Simulation summary

With r2SCAN+U, we obtain for Tl₂FeTiO₆ [R3] an electrons per atom (filled shells, Tl 6s) of 1.0, a band centre from the Fermi level (filled shells, Tl 6s) of -5.69 eV, an electrons per atom (filled shells, Tl 6p) of 0.7, a band centre from the Fermi level (filled shells, Tl 6p) of -4.71 eV, an electrons per atom (filled shells, Fe 3d) of 5.6 and a band centre from the Fermi level (filled shells, Fe 3d) of -7.23 eV.
With r2SCAN meta-GGA, we obtain for CaAu₁₂ [I4/mmm] an electrons per atom (filled shells, Au 5d) of 9.8 and a band centre from the Fermi level (filled shells, Au 5d) of -4.27 eV.
With r2SCAN+rVV10, we obtain for Tm(OH)₂Cl [P2₁/m] an electrons per atom (filled shells, Tm 5d) of 1.2, a band centre from the valence band top (filled shells, Tm 5d) of -3.04 eV, an electrons per atom (filled shells, O 2p) of 5.0, a band centre from the valence band top (filled shells, O 2p) of -3.02 eV, an electrons per atom (filled shells, H 1s) of 0.3 and a band centre from the valence band top (filled shells, H 1s) of -5.70 eV.
With r2SCAN+U, we obtain for Rb₂TlFeO₄ [I-4] an electrons per atom (filled shells, Fe 3d) of 5.7, a band centre from the valence band top (filled shells, Fe 3d) of -4.85 eV, an electrons per atom (filled shells, O 2p) of 5.1 and a band centre from the valence band top (filled shells, O 2p) of -1.85 eV.